MgNbVO$_2$F$_8$ in Cm, [100] axis strained uniaxially by +1.2%; HSE06+D3(BJ); V/N 15 A^3/atom
InGa$_2$P$_3$ in I$\bar{4}$m2, under 8 GPa pressure; CAM-B3LYP; V/N 20 A^3/atom
Y$_3$GaO in Pm$\bar{3}$m; optB86b-vdW; V/N 20 A^3/atom
Cs$_2$RbTlCl$_4$ in I4/mmm, [001] axis strained uniaxially by +2%; r2SCAN0; V/N 39 A^3/atom
MgBeSnPbP$_2$As$_2$ in P1; HISS+SOC; V/N 24 A^3/atom
Cs$_2$MoOBr$_5$ in I4mm, -1.5% (001) biaxial strain; DFT (PBEsol); V/N 32 A^3/atom
AlNbO4 in I41md; MACE-MPA-0 (machine-learned potential); V/N 11 A^3/atom
Zr$_2$V$_3$Cr in R$\bar{3}$m; SCAN+rVV10; V/N 16 A^3/atom